monoclinic HfO$_8$Ru$_2$Ti (P2/m) ([100] axis strained uniaxially by +1.2%) was studied in GGA-PBE, where its volume per atom equals 11.4 Å^3/atom.